DFT results

Mg2 O3 Zn1 (No. 47), at 6 GPa
functional: DFT-PBEsol
volume: 9.2 Å³/atom